Simulation summary

unsupported orthorhombic SnO₂(110) film (α-PbO₂ type, Pbcn, 6 cation layers), 4.7 x 5.7 x 5.2 Å reference cell for hkl, uncovered surfaces by r2SCAN+rVV10 (remark: not checked against measurements) => diagonal component of the surface stress tensor along the 5.23 Å cell edge (tension positive) -1.85 N/m, tension-positive surface stress at right angles to the cell's 5.23 Å side -1.13 N/m, absolute shear surface stress along the 5.23 Å lattice vector 0.00 N/m
a free-standing (100) film of 4 cation layers cut from monoclinic (P21/c) ZrO2, bare by r2SCAN+rVV10 (remark: not checked against measurements) => diagonal component of the surface stress tensor along the 5.23 Å cell edge (tension positive) 0.64 N/m, tension-positive surface stress at right angles to the cell's 5.23 Å side -0.64 N/m, absolute shear surface stress along the 5.23 Å lattice vector 0.00 N/m